DFT results

Task: estimate the RPBE ΔSCF on r²SCAN+rVV10 geometries result for an O atom (in C2H5O; bonded to C, and to Ir of the surface) of reacted Si(OEt)4 (split into C6H15O3Si (on Ir and O) and C2H5O (on Ir)) on Ir(111)-(2×2) with 0.25 ML of O in fcc sites (adsorbed at a surface density of 0.98 × 10¹⁴ per cm²) (remark: its lab check passed, but had no case like this; other products may be lower).
Answer: O 1s BE (vs. EF, one-point calibration to experiment) 529.64 eV